DFT (r2SCAN) run on WNiAl (space group Cmmm), (010) surface, 14.7 Å film finished: mean nearest-neighbour distance = 2.493 Å, film thickness measured between the outermost atomic centers = 12.99 Å, closest atom–atom distance = 2.420 Å